Computed values

1. Ba11C2N10 in P42/mnm: r²SCAN shifted to the HSE06 gap refractive index for 589 nm light polarised normal to the c axis 2.99, nc(589 nm) 2.74